First-principles data

1. a-HfO$_2$/1L-MoS$_2$ heterostructure, Mo atom (bonded to 5 S at 2.36 to 2.38 Å; 2.4 Å from the defect's centre; 3.0 Å into the monolayer MoS2 from the other interface) at an S vacancy (charge +1; spin moment 1 μB; 1.5 Å into the monolayer MoS2 from the interface) in a stack: HSE06 on HSE06+D3(BJ) geometries (remark: one small model of the interface) q$_{IAO}$(Mo) in the ground state 0.40 e